Calculated properties

r²SCAN predicts that the Mn<sub>2</sub>Ta<sub>2</sub>O<sub>7</sub> (010) surface (C2/m) (thickness t = 8.9 Å) (remark: not the ground state) has an ionisation energy of 5.53 eV.
BEEF-vdW gives the Ba<sub>2</sub>AuP (11-20) surface (R3m) (thickness t = 11.4 Å) an ionisation energy of 3.13 eV.
r2SCAN+D3(BJ) predicts that a sheet of SnS2 (R-3m) (1 layer) has an ionisation energy of 7.11 eV. When SnS2 (P-3m1) is measured, the ionisation energy is 6.44 eV (single crystal, 300 K, slight surface contamination, possible band bending, XPS).
HSE predicts that the (001) surface of RaTe (Fm-3m) (10.7 Å film) has an ionisation energy of 4.67 eV.